## system with formula CHFClI
Quantum ESPRESSO (B86bPBE-XDM) results
lattice energy (U): 43.4 kJ mol⁻¹
molar volume V/n: 63.2 cm³/mol
density (calc.): 3.08 g/cm^3

## Ag4Au3Pt2(0001) slab in P-3m1, no. 164
PET-MAD, on a structure that it relaxed and DFT didn't results
O adsorption energy from a machine-learned potential (structure relaxed with the same potential): 2.08 eV
OOH adsorption energy from relaxation with a machine-learned potential: 3.75 eV
ΔE_O* − ΔE_OOH* (ML potential, structure optimized with the same potential): -1.66 eV

## GePrZr(001) slab in I4/mmm, no. 139
DFT-r2SCAN results
surface formation energy: 0.68 J/m^2

## H3C–Si–Si–NH2 surface dimer under −0.5% strain
VASP (PBE, half hole) results
Si 2p binding energy shift of the right atom: 0.68 eV

## Br2OTe in P2_1/m, no. 11
DD-r2SCANH with spin-orbit coupling results
calculated VBM–CBM gap: 3.05 eV

## La2PdZn in Fm-3m, (331) surface
DFT-r2SCAN results
surface formation energy: 0.86 J/m^2

## corderoite (Cl2Hg3S2), start: r²SCAN
GW (G0W0 from r2SCAN) results
calculated VBM–CBM gap: 3.59 eV
experiment: band gap 2.56 eV (indirect)

## HfO2: polar orthorhombic HfO2 with 1 Si added, and 1 Hf and 2 O removed, in charge state +2, structure 48ef60
Our DFT code (PBEsol) results
E_rel (start = 0): -0.21 eV

## BiLaZr in P4/nmm, no. 129
DFT-PBE results
formation enthalpy: -0.60 eV/atom

## Ca3SiO in Pnma
r2SCAN+rVV10 results
volumetric mass density: 2.65 g/cm^3
energy relative to competing phases: -30 meV per atom
atomisation energy per atom: 4.54 eV/atom

## gallium-doped GeO2 with a dopant concentration of 10^15.1 cm⁻³, annealed at 950 °C after growth at 950 °C, an anion share of 0.9 and a hydrogen partial pressure of 10^0 bar
Our DFT code (r2SCAN) results
remark: hydrogen from H2 or its compound with the anion, whichever gives it the lower chemical potential; an upper limit
decimal logarithm of the compensation charge density in cm⁻³: 12

## Ga recoil in GaN under +2% strain
VASP (LDA) results
critical electron energy for knock-on displacement: 438 keV
Frenkel energy: 9.84 eV
activation energy for return: 0.694 eV
relaxation volume of the defect pair: 16.1 Å³

## Ge3LaRu(100) slab in I4mm, no. 107
r2SCAN+rVV10 results
work function Φ: 4.09 eV

## Al2Np in Fd-3m, no. 227
the free ion's multiplets results
μ_eff (free f ion, 300 K): 2.9 Bohr magnetons

## ScPdAs in P63mc
r2SCAN+rVV10 results
total magnetic moment per atom: 0.00 μB per atom

## CaO2Sr in R-3m, no. 166
a fit to the RPA's screening (on r2SCAN's bands) results
inverse screening length: 1.42 Å⁻¹

## CuBr with 35% CuI, doped with 10^17.9 cm⁻³ Li, grown at 230 °C with anion share 1
HSE (33% exact exchange) with PBEsol spin-orbit and vibrational edge shifts results
acceptor level EA: 0.207 eV

## BP with 10^20.4 beryllium dopant atoms per cubic centimetre, synthesized at 725 °C with the anion share set to 0.4
VASP (PBEsol with hybrid band edges) results
common logarithm of the number of holes per cubic centimeter: 19.22
acceptor level EA: 0.0792 eV
decimal logarithm of the compensation charge density in cm⁻³: 19.89
dopant chemical potential relative to saturation: 0.735 eV

## 5 nm HfO2/3.2 nm SiO2 stack with a 4-fold coordinated vacancy next to silicon in the HfO2
VASP (PBEsol, Makov-Payne) results
memory window: 4.12 V
log10 retention time (s): 8.41
log₁₀ of the erasing time in s: 0.314

## MgRhSn in Pnma, no. 62
DFT-PBEsol results
V/N: 20.0 Å3/atom

## Ni2Zr3(010) slab in Cmmm, no. 65, spin polarization neglected
DFT-r2SCAN results
surface formation energy: 1.66 J/m^2

## Ga5Te8 in P-42m
DFT-r2SCAN results
total magnetic moment per atom: 0.00 μB per atom

## hexagonal lanthanum bromide in P6_3/m, no. 176, H interstitial (H_i)
the study of a defect in HSE06 (on r2SCAN+rVV10's structures) results
HSE06 donor ionisation energy of interstitial hydrogen (level below EC): 1.72 eV
HSE06 defect acceptor level above the VBM: 2.94 eV
HSE06 energy separation between the deepest defect level and the nearest band edge: 1.72 eV

## Ba5NiPd3Cu in P63mc, (0001) surface, no spin
DFT-r2SCAN results
surface formation energy: 0.59 J/m^2

## GaO8P2Sc in I-4m2, no. 119
DFT-r2SCAN results
self-trapping energy of the hole polaron: 0.74 eV
self-trapped hole level depth: 2.39 eV

## Ge2RuTb2 in C2/m, no. 12
DFT-r2SCAN results
remark: 4f moments left out
total magnetic moment per atom: 0.00 μB per atom

## GaLa2Rh2 in Immm, no. 71
DFT-r2SCAN results
total magnetic moment per atom: 0.00 μB per atom

## half-Heusler HfIrSb in F-43m, no. 216
r2SCAN+D4 results
V/N: 20.7 Å3/atom

## H5Li4Na in I4/m, no. 87
DFT-PBEsol results
formation enthalpy: -0.36 eV/atom

## BAs with 10^19.7 beryllium dopant atoms per cubic centimetre, synthesized at 880 °C with the anion share set to 0.2
Our DFT code (r2SCAN) results
common logarithm of the number of holes per cubic centimeter: 19.70
acceptor level EA: 0.0464 eV
dopant chemical potential relative to saturation: 0.106 eV

## BHf2Pb2(0001) slab in P-3m1, no. 164
DFT-r2SCAN results
surface formation energy: 0.25 J/m^2

## BPSe2S2 in P1
r2SCAN+rVV10 results
volumetric mass density: 3.54 g/cm^3
atomisation energy per atom: 3.81 eV/atom